the RPA on formation and cohesion (on r2SCAN's orbitals) run on cubic Co₂HfGe (Fm3̄m) finished: RPA cohesive energy = 5.04 eV per atom
r2SCAN run on orthorhombic La₃RuPt₂In₃ (Pnma) finished: shear modulus = 24 GPa, modulus of elasticity = 66 GPa
r2SCAN run on orthorhombic SrBe₂As₂ (Pnma) finished: shear modulus = 49 GPa, modulus of elasticity = 120 GPa
r2SCAN+rVV10 run on trigonal LaAcO₃ (P3m1) finished: net magnetic moment μ = 0.00 μB per atom
r2SCAN run on monoclinic BiCu₁₆Hg₈Si₇Te₃₁I(111) surface (Cm) (remark: may be polar) finished: surface energy = 0.29 J m⁻²
r2SCAN run on BaCaSiO4 (P3) finished: formation energy per atom = -3.28 eV per atom
r2SCAN+rVV10 run on orthorhombic Au₂SiS₃(110) surface (C222) (remark: may be polar) finished: surface energy = 0.50 J m⁻²
r2SCAN+D4 run on trigonal Hf₂GeTe₂ (P3̄c1) finished: sliding energy barrier = 0.21 meV/Å², barrier height for layer gliding (at the higher-barrier gap where there are two) = 0.21 meV/Å²